{"formula": "Au₃InSbBi", "sg": "No. 11", "xc": "PET-OMat-S (machine-learned potential)", "energy of formation [eV/atom]": -0.07}
{"formula": "ordered MoAs₀.₂₅P₀.₇₅", "sg": "No. 6", "xc": "optPBE-vdW", "energy of formation [eV/atom]": -0.43}
{"formula": "NbVInC", "sg": "P-3m1", "xc": "DFT-LDA", "remark": "doubtful: it includes the strain energy of another functional's geometry", "energy of formation [eV/atom]": -0.45}
{"formula": "potassium indium chloride (K₄InCl₅)", "sg": "No. 87", "xc": "DFT (PBEsol)", "energy of formation [eV/atom]": -1.74}
{"formula": "Sc6Ir5", "sg": "Immm", "xc": "DFT (PBEsol)", "energy of formation [eV/atom]": -0.93}
{"formula": "Ba4CuZn", "sg": "P4/mmm", "xc": "DFT (PBEsol)", "energy of formation [eV/atom]": -0.03}
{"formula": "dysprosium copper antimonide (DyCuSb₂)", "sg": "No. 129", "xc": "DFT (PBEsol)", "energy of formation [eV/atom]": -0.68}
{"formula": "Ag3Cu2", "sg": "P4mm", "xc": "DFT-LDA", "remark": "doubtful: it includes the strain energy of another functional's geometry", "energy of formation [eV/atom]": 0.06}
{"formula": "Nb-Rh-In compound NbRh₅In₄", "sg": "No. 123", "xc": "vdW-DF3-opt2", "remark": "doubtful: it includes the strain energy of another functional's geometry", "energy of formation [eV/atom]": -0.40}
{"formula": "BaCa2Mg2Sn2", "sg": "R-3m", "xc": "DFT (PBEsol)", "energy of formation [eV/atom]": -0.50}
{"formula": "ordered Zn₀.₂Cd₀.₈S₀.₄Te₀.₆", "sg": "No. 8", "xc": "DFT (PBEsol)", "energy of formation [eV/atom]": -0.45}
{"formula": "K₂PbSeTe", "sg": "No. 11", "xc": "DFT (PBEsol)", "energy of formation [eV/atom]": -0.80}
{"formula": "lanthanum iridium rhodium oxide (La₆IrRhO₁₄)", "sg": "No. 12", "xc": "hybrid DFT (HSE06)", "remark": "doubtful", "energy of formation [eV/atom]": -2.67}
{"formula": "CaPtSi", "sg": "P213", "xc": "rMS-RPBEl", "remark": "doubtful: it includes the strain energy of another functional's geometry", "energy of formation [eV/atom]": -0.92}
{"formula": "Ir2PbGe", "sg": "Pmc21", "xc": "r²SCAN-L", "remark": "doubtful: it includes the strain energy of another functional's geometry", "energy of formation [eV/atom]": 0.06}
{"formula": "Ba₂SiSe₂S₂", "sg": "No. 11", "xc": "DFT (r2SCAN)", "energy of formation [eV/atom]": -1.79}
{"formula": "ordered Fe₄NiIn₁.₅Ga₀.₅", "sg": "No. 6", "xc": "PET-OMat-S (machine-learned potential)", "energy of formation [eV/atom]": 0.03}
{"formula": "Sn₂BiSbSe₆", "sg": "No. 146", "xc": "rev-vdW-DF2", "energy of formation [eV/atom]": -0.28}
{"formula": "Ta8NbV5", "sg": "Pm", "xc": "DFT (PBEsol)", "energy of formation [eV/atom]": 0.04}
{"formula": "cubic Ag₂WO₄", "xc": "SCAN+rVV10", "energy of formation [eV/atom]": -1.38, "experiment": "Ag2WO4 (phase not stated): formation enthalpy = -221.2 kcal/mol, or -1.37 eV/atom (298 K)"}
{"formula": "Sr-Pt-In compound SrPt₂In₃", "sg": "No. 63", "xc": "DFT (r2SCAN)", "energy of formation [eV/atom]": -0.67}
{"formula": "Cr-Mn compound CrMn₅", "sg": "No. 38", "xc": "BEEF-vdW", "remark": "doubtful: it includes the strain energy of another functional's geometry", "energy of formation [eV/atom]": 0.14}
{"formula": "In₂Al₃GaAs₄Sb₂", "sg": "No. 1", "xc": "PET-OMAD-S (machine-learned potential)", "energy of formation [eV/atom]": -0.24}
{"formula": "Mg-Zn-Sn compound Mg₄ZnSn₃", "sg": "No. 123", "xc": "DFT (PBEsol)", "energy of formation [eV/atom]": -0.13}
{"formula": "Hf-Co compound Hf₃Co", "sg": "No. 63", "xc": "DFT (r2SCAN)", "energy of formation [eV/atom]": -0.16}
{"formula": "InGaBSb3", "sg": "Imm2", "xc": "hybrid DFT (HSE06)", "remark": "doubtful: it includes the strain energy of another functional's geometry", "energy of formation [eV/atom]": 0.15}
{"formula": "Ir-Zn-Ga compound Ir₃ZnGa₂", "sg": "No. 123", "xc": "TM", "remark": "doubtful: it includes the strain energy of another functional's geometry", "energy of formation [eV/atom]": -0.44}
{"formula": "SrAu3Zn2", "sg": "P6/mmm", "xc": "DFT (r2SCAN)", "energy of formation [eV/atom]": -0.50}
{"formula": "AlGaSeSTe", "sg": "No. 9", "xc": "DFT-LDA", "energy of formation [eV/atom]": -0.69}
{"formula": "La-Pd-In compound LaPdIn₄", "sg": "No. 63", "xc": "hybrid DFT (HSE06)", "remark": "doubtful: it includes the strain energy of another functional's geometry", "energy of formation [eV/atom]": -0.67}
{"formula": "Ta-Mo-Mn-Ru compound TaMo₅Mn₂Ru₄", "sg": "No. 107", "xc": "DFT (r2SCAN)", "energy of formation [eV/atom]": 0.16}
{"formula": "PBr5", "sg": "Pbcm", "xc": "MACE-MPA-0 (machine-learned potential)", "energy of formation [eV/atom]": -0.55, "experiment": "formation enthalpy = -64.5 kcal/mol (298 K)"}